Computed values

Task: estimate the DFT (r2SCAN) result for the Sc_Hf defect in hafnia [No. 29] (lowest-energy configuration for each charge state) (remark: not checked against measurements).
Answer: lowest principal value of the elastic dipole (positive if it expands the crystal) (charge -1, Fermi level at the valence band top) -0.8 eV, middle principal value of the elastic dipole (positive if it expands the crystal) (charge -1, Fermi level at the valence band top) 2.4 eV and highest principal value of the elastic dipole (positive if it expands the crystal) (charge -1, Fermi level at the valence band top) 2.8 eV

Task: estimate the hybrid DFT (HSE06) result for B on Si's site in 4H-SiC [P63mc] (in its lowest form at each charge) (remark: not checked against measurements).
Answer: lowest principal value of the elastic dipole (positive if it expands the crystal) (charge 0) -8.3 eV, middle principal value of the elastic dipole (positive if it expands the crystal) (charge 0) -7.4 eV and highest principal value of the elastic dipole (positive if it expands the crystal) (charge 0) -2.8 eV

Task: estimate the hybrid DFT (HSE06) result for the Ge_Al-Va_N complex in wurtzite aluminum nitride [No. 186] (lowest-energy configuration for each charge state) (remark: not checked against measurements).
Answer: lowest principal value of the elastic dipole (positive if it expands the crystal) (charge +2, Fermi level at the valence band top) -5.7 eV, middle principal value of the elastic dipole (positive if it expands the crystal) (charge +2, Fermi level at the valence band top) -3.4 eV and highest principal value of the elastic dipole (positive if it expands the crystal) (charge +2, Fermi level at the valence band top) 14.3 eV

Task: estimate the DD-r2SCAN result for the Si_Al-H_i complex in θ-aluminum oxide [No. 12] (lowest-energy configuration for each charge state) (remark: the pair may not be bound; not checked against measurements).
Answer: lowest principal value of the elastic dipole (positive if it expands the crystal) (charge +2, Fermi level at the valence band top) -4.8 eV, middle principal value of the elastic dipole (positive if it expands the crystal) (charge +2, Fermi level at the valence band top) 2.5 eV and highest principal value of the elastic dipole (positive if it expands the crystal) (charge +2, Fermi level at the valence band top) 6.5 eV